Simulation summary

PBEsol run on tetragonal Ti5Mo4Fe in P4/mmm finished: heat of formation = -0.1 eV/atom
MS-PBEl run on rhombohedral KGdO2 in R-3m finished: atomic volume = 17 Å3/atom
PBEsol run on trigonal RaIrPtO6 in P-31m finished: heat of formation = -1.2 eV/atom
r2SCAN run on α-quartz SiO2 in P3221, [11-20]–[0001] shear strain: +3.6% finished: strong optical absorption onset E_onset at 10 μm⁻¹ = 8.422 eV, spectral reflectance at 589 nm = 4.539 %, refractive index at a wavelength of 589 nm = 1.542, k at 589 nm = 0.000, refractive index at a wavelength of 193 nm = 1.670, k at 193 nm = 0.000 [lab value: unstrained SiO2 (quartz, P3121): refractive index = 1.54 (natural)]
HSE06 run on hcp Ru, +1.6% biaxial (0001) strain at constant perpendicular cell length finished: DOS near EF (about ±0.2 eV) = 0.596 states/eV per atom, average band velocity magnitude at EF = 8.965 10⁵ m/s, E_strained − E_unstrained = 16.37 meV atom⁻¹, average in-plane stress (tensile positive) = 12.48 GPa
vdW-DF-C09 run on hexagonal W3Pt2 in P63/mmc (remark: doubtful: it includes the strain energy of another functional's geometry) finished: heat of formation = 0.8 eV/atom
SevenNet-0+D3(BJ) (machine-learned potential) run on monoclinic C5H4I2OS2 in C2/c finished: bulk modulus K = 16 GPa
MACE-MPA-0 (machine-learned potential) run on rhombohedral HfZr7C4P in R3m finished: C44 = 39.39 GPa, ν (Hill average) = 0.284, polycrystalline longitudinal sound velocity = 5.328 km/s, shear sound speed (polycrystalline) = 2.926 km/s, θD^el = 376.5 K
HSE06 run on Ba2TbSbO6 in Fm-3m finished: largest atomic spin magnetic moment = 5.871 Bohr magnetons
PBEsol run on cubic FeRu7 in Fm-3m finished: atomic volume = 13 Å3/atom
PET-OMat-S (machine-learned potential) run on Al6Pd5Ni in Immm finished: atomic volume = 14 Å3/atom
LDA run on trigonal Fe2Si in P-3m1, (0001) plane strained biaxially by -0.5% finished: atomic volume = 10 Å3/atom
MACE-MPA-0 (machine-learned potential) run on dolomite-type MgCdC2O6, -4.5% [11-20] uniaxial strain finished: E_strained − E_unstrained = 10.39 meV atom⁻¹, uniaxial tensile stress (negative in compression) = -6.826 GPa
sX-LDA run on orthorhombic ZnGeP2 in Fdd2 finished: strong optical absorption onset E_onset at 10 μm⁻¹ = 2.453 eV, spectral reflectance at 589 nm = 34.88 %, refractive index at a wavelength of 589 nm = 3.884, k at 589 nm = 0.053, refractive index at a wavelength of 193 nm = 1.719, k at 193 nm = 2.748 [lab value: ZnGeP2 (chalcopyrite, I-42d): refractive index = 3.09]
r2SCAN run on tetragonal CaZn3In in I4mm, +2% biaxial (100) strain at constant perpendicular cell length finished: mean nearest-neighbor separation = 2.722 Å, minimum first-shell coordination distance d_min of Zn = 2.547 Å, largest Zn–ligand distance in the first coordination shell = 3.092 Å
PET-OMAD-S (machine-learned potential) run on trigonal SrCa3Cu4 in P3m1 finished: heat of formation = -0.1 eV/atom